Computed values

With PBEsol on r2SCAN geometries, we obtain for vacancy-mediated migration of osmium in Nb4N3 (space group I4/mmm, #139) (Nb-site substitutional–vacancy pair, vacancy also on the Nb site) (remark: not checked against measurements; activation energies built on it missed their lab check) a migration barrier (within the (001) plane) of 3.31 eV, a upper bound on the migration barrier (in all three dimensions) of 4.31 eV and a top of the highest hop in which the guest moves (above the lowest guest-vacancy pair) of 2.88 eV.

Calculations on adsorbed OC(O)CC(O)O on Ir(100) with rev-vdW-DF2 (remark: this method missed its lab check) yield a formation energy (against H2O(g), CH4(g) and H2(g)) of 4.46 eV.

With DFT-PBEsol, we obtain for the band of the Si-Si stretch of SiH3 bonded to Si (mixed with the motion of the slab's own bonds; one mode per cell) at the reacting site after the step SiH4(g) → SiH3* + H* (at the two atoms of one dimer (bare Si and bare Si)) on clean Si0.5Ge0.5(001)-(2×1) surface (cell area 2.5 nm²) (remark: not checked against measurements; the product may have lower forms) an infrared intensity (per cell, field normal to the surface) of 0.4 km/mol.

Calculations on an ordered monolayer of the alcohol C10H5F17O (R-OH → RO* + H*, R = 1H,1H,2H,2H-perfluorodecyl, H* on a surface anion) on bare tetragonal SrTiO3(001), TiO2-ended (surface density 2.2 molecules per nm², 2 in each cell) with BEEF-vdW on rev-vdW-DF2 geometries (remark: this kind of calculation missed its lab check; such changes were mostly too negative) yield a change in work function on coating (the step in the vacuum level, with no band bending) of 0.12 eV.

With DFT-PBEsol, we obtain for tin hopping between interstitial positions in θ-alumina (path: the lowest for long-range travel along one line, charge 0) (remark: not checked against measurements) a migration barrier of 0.51 eV.

With DFT-r2SCAN, we obtain for vacancy-mediated migration of tantalum in titanium diboride (space group P6/mmm, #191) (Ti-site substitutional–vacancy pair, vacancy also on the Ti site) (remark: this method missed its lab check; may not be converged with the cell's size) an activation energy of diffusion at a fixed vacancy concentration of 7.38 eV.

With DD-PBE0 on HSE06 geometries, we obtain for the (Ti(Hf) + H(i)) complex in HZO (space group Pc, #7) (polar orthorhombic phase, Hf and Zr in alternate (001) planes, charge -2, spin 1/2, about C1 symmetry, nucleus: O with 1 Hf at 2.02 Å, 1 Ti at 2.12 Å and 1 Zr at 2.13 Å, 2.12 Å from the atom with the most spin) an isotropic ¹⁷O hyperfine coupling a of 2.15 MHz, an axial ¹⁷O hyperfine coupling b (A∥ = a + 2b) of -2.11 MHz, a quadrupole coupling eQVzz/h of ¹⁷O of 1.65 MHz and a net spin on the atom (in its Voronoi cell) of 0.016 electrons.

With DFT-PBEsol, we obtain for Sc_Al in an amorphous-Al2O3 stack between Mo(110) electrodes carrying 6.2×10¹⁴ additional O per cm² (interface 1, 2.4 Å from the electrode's outermost plane, site with 5 O neighbours, 8.9×10¹³ per cm²) (remark: one site in one model; only its sign was checked against measurements) a shift of the electron barrier (positive if the effective work function rises) of 0.04 eV.

With PBEsol ΔSCF on r2SCAN+rVV10 geometries, we obtain for a surface Co atom (bonded to H and 9 Co, and to C of the adsorbate; level with the adsorbate-free surface's top heavy atom) beside the adsorbed product of the step NMe2* → MeN=CH2* + H* (earlier: NMe2 is adsorbed alone) on bare Co(0001) (coverage 1.19 per nm²) (remark: its lab check passed, but had no case like this; its calibration, in a metal, may not carry over; the product may have lower forms; about the mean of a spin-split line) a core-level Co 2p3/2 binding energy (from the Fermi level, calibrated to one measured line) of 778.26 eV.

With TASK on r2SCAN+rVV10 geometries, we obtain for a wurtzite Al0.67Sc0.33N(0001) capacitor with short-circuited Pd(001) electrodes (8-cation-layer monodomain film, zigzag-chain ordering of the minority cation, abrupt interfaces, face-centered cubic palladium strained to match) (remark: the same calculation in r2SCAN+rVV10 missed its lab check; the electrode is strained by up to 6.7%; an electrode reconstructed; includes any change in the interface's bonding) a change in the electron barrier on polarization switching (pointing away from the electrode minus toward it) of 0.63 eV.

With DFT-r2SCAN, we obtain for a Zn atom (bonded to 4 O; 3.79 Å from the defect) at an O vacancy holding one H (charge -1; as H on metal; the missing O was bonded to 4 Zn; nearest metals Zn at 1.9 Å, Zn at 2.0 Å, Zn at 2.1 Å, Zn at 2.2 Å and Zn at 3.4 Å) in amorphous Ga-Zn oxide (Ga:Zn = 1:5) (remark: not checked against measurements; a learned potential made the glass; it may ionize in a larger cell; metals trap two of the electrons, and in HSE06 such forms are almost never as stable as charge +1; without the cell's charged background, about 0.2 eV higher per unit of positive charge; with the core hole its sign may differ) an initial-state Zn 1s binding-energy shift (relative to its element's mean in the defect-free film) of 0.07 eV and an initial-state Zn 1s binding-energy shift (relative to the same atom without the defect) of 0.23 eV.

Calculations on a surface Zn atom (bonded to 2 O and F, and to Cl of the adsorbate; 1.2 Å below the adsorbate-free surface's top heavy atom) beside reacted SiMe3Cl (split into C3H9Si (on F) and Cl (on Zn)) on fluorinated ZnO(10-10) surface of wurtzite, 11.9 F per nm² (surface coverage 0.75 nm⁻²) with PBEsol ΔSCF on r2SCAN+rVV10 geometries (remark: its lab check passed, but had no case like this; the surface is metastable, as it has a lower form; other products may be lower) yield a core-level Zn 2p3/2 binding-energy shift (relative to the substrate's own line) of 0.26 eV.

Calculations on an O atom (bonded to 2 Ga and 1 Zn; 3.71 Å from the defect) at interstitial H (charge +1; as a hydroxyl; nearest metals Zn at 2.2 Å, Ga at 2.3 Å, Zn at 2.4 Å, Zn at 2.6 Å and Ga at 2.6 Å) in amorphous GaZnO_x (Ga/Zn = 1/1) with HSE06 on r2SCAN geometries (remark: such values missed their lab check; a learned potential made the glass) yield a quadrupole coupling C_Q of ¹⁷O of 4.66 MHz.

With PBEsol on HSE06 geometries, we obtain for the (S(Ge) + V(Ge)) complex in diamond-cubic germanium (at the measured lattice, charge +1, spin 1/2, about Cs symmetry, nucleus: Ge with 3 Ge at 2.47 to 2.54 Å, 3.52 Å from the atom with the most spin, mean of 2 alike) (remark: probably depends on the cell's size; sensitive to the k-mesh; the isotropic part lacks core polarization) an isotropic ⁷³Ge hyperfine coupling a of -27.5 MHz and an axial ⁷³Ge hyperfine coupling b (A∥ = a + 2b) of -1.73 MHz.

With ωB97M-V//ωB97X-D3(BJ), we obtain for the gas-phase ion-pair formation e⁻ + PtF(acac) → Pt(acac)⁺ + F⁻ + e⁻ (acac: acetylacetonato) (remark: not checked against measurements) a thermochemical threshold energy at 0 K of 8.14 eV.

Calculations on a polar o-phase (Pca21) HfO2 (011) film with 8 layers of metal ions and vacuum on both sides (c as the polar axis, uptake of 3 HF per surface in a 37 Å² cell) with one-shot HSE06 on r2SCAN+rVV10 orbitals and geometries (remark: not checked against measurements; includes the effect of the field from its faces' net charge; the bare film is only metastable) yield an energy change from the bare film (per HF taken up, negative if favorable) of -1.869 eV.